Compound; Case; Functional; Remark; Result
a-In–Ga–Zn–O with cation ratio In:Ga:Zn = 3:2:1; "Ga atom (bonded to 4 O; 3.98 Å from the defect) at an O vacancy holding one H (charge +1; as H on metal; the missing O was bonded to 1 In, 2 Ga and 1 Zn; nearest metals Ga at 1.9 Å, In at 2.4 Å, Zn at 2.5 Å, Ga at 2.6 Å and Ga at 3.5 Å)"; HSE06 on r²SCAN geometries; "such values missed their lab check; a learned potential made the glass"; nuclear quadrupole coupling constant C_Q of ⁷¹Ga 13.7 MHz
TS of the protolysis SnH3(CH3)(g) + H2(g) → SnH4(g) + CH4(g); on the S = 0 spin surface; ωB97X-D3(BJ); -; "imaginary frequency magnitude 2016 cm^-1; r(Sn–H) for the extra bond linking the two reactants 1.92 angstrom; Sn-H Mayer bond order (extra bond between the reactants) 0.28; Hirshfeld charge of the first reactant fragment 0.11 e"
a-In–Ga–Zn–O with cation ratio In:Ga:Zn = 1:2:1; "O atom (bonded to 1 In, 1 Ga and 1 Zn; 3.05 Å from the defect) at interstitial H (charge -1; as a hydroxyl; nearest metals Ga at 2.2 Å, Zn at 2.4 Å, Zn at 2.5 Å, Ga at 2.5 Å and Zn at 2.6 Å)"; HSE06 on r²SCAN geometries; "such values missed their lab check; a learned potential made the glass; metals trap two of the electrons, and in HSE06 such forms are almost never as stable as charge +1; includes a lasting rearrangement of the glass"; nuclear quadrupole coupling constant C_Q of ¹⁷O 5.71 MHz
H/Si(110) at a coverage of one H on every top-layer Si atom; etch step Cl2(g) → Cl (held as an anion, near the surface but with no covalent bond to it) + Cl (on the site's neighbour Si), with the surface's Si-Si parted, and Si-H formed (the first reaction of Cl2 near the Si-Si chain bond of (*Si)(*SiH)2SiH), 1.25 nm² slab model; r²SCAN+rVV10; not checked against measurements; reactant adsorption energy (negative if bound) -0.20 eV
a-In-Zn-O (cation ratio In:Zn = 1:5); "O atom (bonded to 3 In and 1 Zn; 3.03 Å from the defect) at an O vacancy holding one H (charge +1; as H on metal; the missing O was bonded to 2 In and 2 Zn; nearest metals Zn at 1.9 Å, In at 2.2 Å, In at 2.4 Å, Zn at 2.7 Å and Zn at 3.6 Å)"; r²SCAN; "such values missed their lab check; a learned potential made the glass"; "nuclear quadrupole coupling constant C_Q of ¹⁷O 2.36 MHz; EFG tensor asymmetry 0.89"
MFM capacitor at V = 0 (film: Pca21 HfO2 (001), both electrodes: VN (111) with N termination); 8 cation layers thick, VN (NaCl structure) strained to the film's in-plane lattice, single-domain state, abrupt interfaces, polarization zero at cubic fluorite; PBEsol on r²SCAN+rVV10 geometries; "the same calculation in r2SCAN+rVV10 missed its lab check; an electrode reconstructed; includes any change in the interface's bonding"; Φ_n(P away from electrode) − Φ_n(P toward electrode) -1.94 eV
decomposition of adsorbed SiBrCH3 to adsorbed SiCH3 and adsorbed Br on silicon-terminated HfSi(210) (indexed with b < c < a); -; optB88-vdW//rev-vdW-DF2; not checked against measurements; reaction energy with each species adsorbed separately 0.16 eV
a-In–Ga–Zn–O with cation ratio In:Ga:Zn = 2:1:1; "Zn atom (bonded to 4 O; 3.81 Å from the defect) at an O vacancy (charge 0; the missing O was bonded to 3 In and 1 Zn; nearest metals Zn at 1.5 Å, In at 2.1 Å, In at 2.1 Å, In at 2.6 Å and In at 3.5 Å)"; r²SCAN; "such values missed their lab check; a learned potential made the glass; it may ionize in a larger cell"; "⁶⁷Zn quadrupolar coupling constant C_Q 20.9 MHz; EFG tensor asymmetry 0.70"